Calculated properties

| Formula | Space group | Case | Method | Result |
|---|---|---|---|---|
| PdV2 | Cmmm | - | PET-OMAD-S (machine-learned potential) | VRH shear modulus G 44.15 GPa; E_VRH 123.2 GPa; maximum phonon frequency at Γ (simulation cell) 320.1 cm^-1; energy relative to the ordered Fmmm structure 68.17 meV atom⁻¹; polycrystalline Poisson's ratio ν (Hill average) 0.395; v_L (polycrystal) 5.457 km/s |
| Mg3TeSe2 | Immm | +1% biaxial strain in the (010) plane | OFR2 | directional harmonic mean hole mass ⟨1/m_h*⟩⁻¹ 0.522 m₀; strain energy 1.570 meV atom⁻¹; average in-plane stress (σ_xx + σ_yy)/2 (tensile > 0) 1.238 GPa |